Calculated properties

the Bethe-Salpeter equation (on r²SCAN's bands) gives YTlCs<sub>2</sub>Br<sub>6</sub> (Fm-3m) a total oscillator strength f<sub>tot</sub> of the first bright exciton of 0.32 per nm³, an E(S<sub>1</sub>) − E(T<sub>1</sub>) of 329.1 meV, a S<sub>1</sub> exciton binding energy (BSE) of 0.634 eV and an energy of the first bright exciton relative to the lowest singlet exciton of 0.000 meV.